| Crystal | Symmetry | Functional | Modulus of rigidity (G) [GPa] | Elastic modulus (E) [GPa] |
|---|---|---|---|---|
| intermetallic VCo<sub>2</sub>Zn | Fm-3m | r²SCAN | 108 | 271 |
| ZnFeCr4O8 | F222 | r²SCAN+U | 72 | 192 |
| strontium zirconium nitride (Sr<sub>2</sub>Zr<sub>3</sub>N<sub>5</sub>) | P2<sub>1</sub>/m | r²SCAN | 116 | 277 |
| MgLi<sub>3</sub>SiN<sub>3</sub> | Pbca | r²SCAN | 71 | 167 |
| Nb2S3 | P6322 | r²SCAN | 73 | 177 |
| Bi4Rh6O19 | P1 | r²SCAN | 44 | 98 |
| CsLuO2 | R-3m | r²SCAN+rVV10 | 55 | 138 |
| titanium oxide (Ti<sub>3</sub>O) | Pmma | r²SCAN | 105 | 255 |
| intermetallic NaCu<sub>2</sub>Ga<sub>3</sub> | P4/nmm | r²SCAN+rVV10 | 15 | 38 |
| lithium magnesium tin selenide (Li<sub>2</sub>MgSnSe<sub>4</sub>) | I-42m | r²SCAN+rVV10 | 15 | 39 |
| scandium gold antimonide (Sc<sub>3</sub>Au<sub>3</sub>Sb<sub>4</sub>) | I-43d | r²SCAN | 35 | 93 |
| Si<sub>3</sub>O<sub>3</sub>N<sub>2</sub> | Ima2 | r²SCAN | 75 | 191 |
| silver titanium tin sulfide (Ag<sub>12</sub>Ti<sub>5</sub>SnS<sub>18</sub>) | P3 | r²SCAN+rVV10 | 20 | 55 |
| Hf6In3C4 | P-6m2 | r²SCAN | 91 | 226 |
| NaSrPaZrO6 | P-1 | r²SCAN | 70 | 178 |
| IrO<sub>2</sub>H | R-3m | r²SCAN | 66 | 182 |
| HgMn3O7 | P-1 | r²SCAN+U | 36 | 97 |
| actinium indium nitride (Ac<sub>3</sub>InN) | Pm-3m | r²SCAN | 40 | 97 |
| bismuth iron oxide (BiFeO<sub>4</sub>) | I4<sub>1</sub>md | r²SCAN+U | 75 | 197 |
| Mg2Zr2N | P-3m1 | r²SCAN | 58 | 140 |
| Y2V2O7 | Fd-3m | r²SCAN | 95 | 247 |
| Sm12ScPd11AgSn11 | Amm2 | r²SCAN | 41 | 108 |
| CaMnF4 | P4/mmm | r²SCAN+U | 31 | 85 |
| LiRh3O6 | C2/m | r²SCAN | 29 | 78 |